DFT results

Q: What does SCAN+rVV10 give for Zr4SnTe10 (space group C2/m)?
A: The density of states within about 0.4 eV of the Fermi level is 0.301 states/eV per atom.

Q: What does r²SCAN+D3(BJ) give for CaMgTi4O10 (space group Amm2) (uniaxially strained by -1% along [001]) (remark: doubtful)?
A: The mean electron effective mass is 1.32 m_e.